Simulation summary

## rutile GeO2 (P42/mnm) with Nb on 2.08% of the Ge sites (7.5×10²⁰ cm⁻³), periodic array of neutral dopants, at the undoped r2SCAN lattice, no spin-orbit coupling
LAK on r2SCAN geometries results
remark: not checked against measurements
share of the conduction band edge on Nb: 0.2 %
spin splitting of the conduction band edge (minority minus majority): 0.003 eV